formula; space group; system; functional; result
Sr₂PtH₄; I4/mmm; under biaxial strain of +2% in the (001) plane, other dimensions fixed; SevenNet-l3i5 (machine-learned potential); lowest zone-centre optic mode frequency (negative when imaginary) 55.44 1/cm
Y3GaInN5; Imm2; -; PBEsol; lowest zone-centre optic mode frequency (negative when imaginary) -210.0 1/cm
ordered CuIn₀.₅Ga₀.₅Se₂; I-4; under uniaxial strain of +1% in the [110] direction; SevenNet-0 (machine-learned potential); lowest zone-centre optic mode frequency (negative when imaginary) 49.18 1/cm
KRhSe2; P-3m1; -; r2SCAN; "lowest zone-centre optic mode frequency (negative when imaginary) 100.8 1/cm; isotropic average of the lattice thermal conductivity tensor at 300 K 7.454 W/m-K; 300 K lattice thermal conductivity (LTC) transverse to the c axis 9.785 W/m-K; κ_ph ∥ c at 300 K 2.790 W/m-K; orientation-averaged phonon thermal conductivity at 300 K for isotopically pure material 7.672 W/m-K"